The neutral V(Se) defect (site 1 of 5) in trigonal HfPt₄Se₁₀ in P-3m1 (45-atom supercell) was studied in r2SCAN+D3(BJ), where its mean outward relaxation of the nearest neighbours around the defect equals -0.029 angstrom and its maximum atomic displacement in the host lattice equals 0.103 angstrom.
Within PET-MAD-S 1.6 (machine-learned potential), orthorhombic Ta₃TiNb₁₀Pd₂ in Pmmm is found to have a cell volume per atom of 18 Å3/atom.